| Compound | Space group | Case | Method | Remark | Electron affinity [eV] |
|---|---|---|---|---|---|
| ordered In₀.₂Ga₀.₈P₀.₂Sb₀.₈ (11-20) surface | R3m | 6.4 Å thick film | r2SCAN meta-GGA | - | 4.56 |
| ordered PbS₀.₂Te₀.₈ (010) surface | C2/m | 6.7 Å thick film | r2SCAN+rVV10 | - | 4.33 |
| AgLaCaTe₃ (001) surface | P2₁/m | 9.5 Å thick film | HSE12s | - | 3.92 |
| TaZn₂N₃ (100) surface | Cmc2₁ | 14.6 Å thick film | HSE06 hybrid DFT | - | 2.73 |
| SnPb₄S₄Se (010) surface | Cm | 6.3 Å thick film | HSE03 | - | 3.66 |
| Pt3NiO8 | R-3m | sheet, 2 layers | HSE06 hybrid DFT | - | 6.37 |
| ordered Cd₀.₂Zn₀.₈S₀.₆Se₀.₄ (100) surface | I-4m2 | 7.8 Å thick film | vdW-DF2 | - | 4.40 |
| Rb₂HOBr (010) surface | P2₁/m | 4.4 Å thick film | r2SCAN meta-GGA | - | 1.10 |
| ordered Si₀.₅Ge₀.₅O₂ (010) surface | Cmmm | 12.3 Å thick film | PBEsol+D3(BJ) | - | 5.60 |
| Ga₄N₃P (11-20) surface | R3m | 5.0 Å thick film | r2SCAN meta-GGA | - | 4.25 |
| ordered Hf₀.₂₅Zr₀.₅Ti₀.₂₅S₂ | - | neutral vacant sulfur site (Va_S) (site 8 of 8) in a sheet, 36-site supercell | r2SCAN meta-GGA | doubtful | 5.21 |
| AlGaSrSe₄ (101) surface | P4/nbm | 4.8 Å thick film | PBEsol+D3 | - | 3.02 |
| CsGaBiH | P3m1 | (11-20) surface, 6.8 Å film | HSE06 hybrid DFT | - | 2.28 |
| ordered GaP₀.₂As₀.₈ (100) surface | I-4m2 | 4.0 Å thick film | r2SCAN meta-GGA | - | 3.60 |
| MgPb2SSe2 | Imm2 | (100) surface, 8.1 Å film | r2SCAN+SOC | - | 3.53 |
| SbAlTe₃ (001) surface | P-1 | 21.5 Å thick film | N12-SX | - | 4.06 |
| In3GaSe4 | Pm | sheet, 2 layers | HSE06@PBE | doubtful | 4.33 |
| MoTlOCl4 | C2 | sheet, 2 layers | HSE06 hybrid DFT | - | 5.22 |
| ordered Sb₂Se₁.₅Te₁.₅ | - | sheet | DFT (PBEsol) | doubtful | 4.59 |
| ordered Mg₀.₅Cd₀.₅S₀.₇₅Te₀.₂₅ (11-20) surface | R3m | 10.5 Å thick film | r2SCAN+rVV10 | - | 3.87 |
| InZnAsSe (11-20) surface | R3m | 12.5 Å thick film | HISS | - | 3.86 |
| BeRbCl₃ (010) surface | Cmc2₁ | 20.6 Å thick film | MS2 | - | 1.23 |
| VCoO₄ (001) surface | C2/m | 11.8 Å thick film | HISS | - | 5.03 |
| PtSe (101) surface | P4₂/m | 9.6 Å thick film | SCAN | - | 5.06 |
| AcCsS₂ (11-20) surface | R-3m | 8.9 Å thick film | HSE06 hybrid DFT | - | 1.46 |
| AlSiP₃ (100) surface | Pnma | 8.8 Å thick film | r2SCAN meta-GGA | doubtful: the cells may differ in a second way, such as a distortion that only some of them made, so their differences needn't come from the stated change | 4.28 |
| SnNb2O6 | C2/c | (001) surface, 5.6 Å film | optPBE-vdW | doubtful: the cells may differ in a second way, such as a distortion that only some of them made, so their differences needn't come from the stated change | 4.14 |
| PbSbO2I | Cmcm | (100) surface, 8.6 Å film | BEEF-vdW | - | 4.59 |
| Pt3TeS5 | Cm | sheet, 1 layer | DFT-LDA | doubtful | 4.36 |
| ZnHg₂S₃ (100) surface | Cmc2₁ | 12.1 Å thick film | r2SCAN+D3(BJ) | - | 4.59 |
| AlZnPS (11-20) surface | R3m | 13.4 Å thick film | HSE06 hybrid DFT | - | 3.74 |
| RbCl₃ (100) surface | P-1 | 5.5 Å thick film | DFT-LDA | - | 4.58 |